Ga4Al4TeSe7 [P3m1, #156], neutral Ga vacancy defect (Vac_Ga) (site 1 of 4), 48-atom cell, chemical potentials of the pure elements; r2SCAN+D3(BJ); energy of formation: 1.6 eV
tavorite LiFeSO4F [P-1, #2], neutral Fe vacancy defect (Vac_Fe) (site 1 of 2), 32-atom cell, chemical potentials of the pure elements; r2SCAN+rVV10 (remark: doubtful: it includes the strain energy of another functional's geometry); energy of formation: 1.4 eV
YCuSi [P63/mmc], neutral Y vacancy, 24-atom cell, from the pure elements; PET-OMAD-S (machine-learned potential); energy of formation: 4.5 eV
In3BiTe4 [I4/mmm, #139], neutral Bi-on-In antisite defect (Bi_In) (site 2 of 2), 32-atom cell, chemical potentials of the pure elements; DFT (r2SCAN); energy of formation: 0.5 eV
Sc2ZrAlC [P4/mmm, #123], neutral Sc vacancy defect (Vac_Sc), 30-atom cell, chemical potentials of the pure elements; r2SCAN+D3(BJ); energy of formation: 3.8 eV
HfPt9Zn2 [P4/mmm, #123], neutral Pt vacancy defect (Vac_Pt) (site 4 of 4), 24-atom cell, chemical potentials of the pure elements; r2SCAN+SOC (remark: doubtful: it includes the strain energy of another functional's geometry); energy of formation: 1.6 eV
Pb7SnSe3Te5 [P1, #1], neutral Se-on-Pb antisite defect (Se_Pb) (site 5 of 7), 32-atom cell, chemical potentials of the pure elements; PET-OMat-S (machine-learned potential); energy of formation: 1.7 eV
BaGaAl [P4/nmm, #129], neutral Ga vacancy defect (Vac_Ga), 24-atom cell, chemical potentials of the pure elements; optB86b-vdW (remark: doubtful: it includes the strain energy of another functional's geometry); energy of formation: 2.1 eV
Ti5Te8 [C2/m, #12], neutral Te vacancy defect (Vac_Te) (site 2 of 3), tellurium-rich, 26 atoms/cell; optB88-vdW (remark: doubtful: it includes the strain energy of another functional's geometry); energy of formation: 2.8 eV
Sn2PtSe6 [P-31m, #162], neutral Pt-on-Sn antisite defect (Pt_Sn), 27-atom cell, chemical potentials of the pure elements; hybrid DFT (HSE06) (remark: doubtful: it includes the strain energy of another functional's geometry); energy of formation: -0.3 eV
Cd4Zn4S7Te [Pm, #6], neutral Zn vacancy defect (Vac_Zn) (site 2 of 4), 32-atom cell, chemical potentials of the pure elements; DFT-PBEsol; energy of formation: 2.9 eV
Mg3CdZn3O7 [R3m], neutral Mg-on-Zn antisite (site 1 of 3), 42-atom cell, from the pure elements; GAM (remark: doubtful: it includes the strain energy of another functional's geometry); energy of formation: -1.9 eV
Au4Cu3In [C2/m, #12], neutral Au-on-In antisite defect (Au_In), 32-atom cell, chemical potentials of the pure elements; AM05 (remark: doubtful: it includes the strain energy of another functional's geometry); energy of formation: 0.5 eV
Y2Sc3InN6 [Pmm2, #25], neutral Sc-on-Y antisite defect (Sc_Y) (site 2 of 2), 24-atom cell, chemical potentials of the pure elements; DFT (LDA) (remark: doubtful: it includes the strain energy of another functional's geometry); energy of formation: -0.2 eV
MgZnGa [C2/m], neutral Ga vacancy, 24-atom cell, from the pure elements; r2SCAN+SOC (remark: doubtful: it includes the strain energy of another functional's geometry); energy of formation: 0.5 eV
MgPt3 [Cmmm], neutral Mg-on-Pt antisite (next to 4 Mg and 8 Pt), 32-atom cell, Pt-rich; DFT-PBEsol; energy of formation: 1.7 eV
Fe3Co4Pt2Ni [P4mm, #99], neutral Co vacancy defect (Vac_Co) (site 4 of 4), 40-atom cell, chemical potentials of the pure elements; DFT (r2SCAN); energy of formation: 1.2 eV
SnSi3C2Ge2 [Pm, #6], neutral Sn-on-Si antisite defect (Sn_Si) (site 5 of 6), 32-atom cell, chemical potentials of the pure elements; DFT-PBEsol; energy of formation: 1.0 eV
Ta2Zn3Al3 [Pmmm, #47], neutral Zn vacancy defect (Vac_Zn) (next to 4 Al, 4 Ta and 4 Zn), 32-atom cell, chemical potentials of the pure elements; DFT-PBEsol; energy of formation: 1.3 eV
CaSc2Pd2 [P4/mbm, #127], neutral Pd self-interstitial (Pd_i), 30-atom cell, chemical potentials of the pure elements; r2SCAN+SOC (remark: doubtful: it includes the strain energy of another functional's geometry); energy of formation: -0.9 eV
Y4PtGa3 [P1, #1], neutral Ga vacancy defect (Vac_Ga) (site 1 of 3), 32-atom cell, chemical potentials of the pure elements; DFT-PBEsol; energy of formation: 2.2 eV
InAlNSb [P3m1, #156], neutral N vacancy defect (Vac_N), 36-atom cell, chemical potentials of the pure elements; MS-PBEl (remark: doubtful: it includes the strain energy of another functional's geometry); energy of formation: 0.0 eV
CaLaAgSe3 [P2_1/m, #11], neutral Ag vacancy defect (Vac_Ag), 24-atom cell, chemical potentials of the pure elements; DFT-PBEsol; energy of formation: 0.9 eV
In5GaTe4Se2 [P3m1, #156], neutral Se vacancy defect (Vac_Se) (next to 6 In), 36-atom cell, chemical potentials of the pure elements; hybrid DFT (HSE06) (remark: doubtful: it includes the strain energy of another functional's geometry); energy of formation: 1.1 eV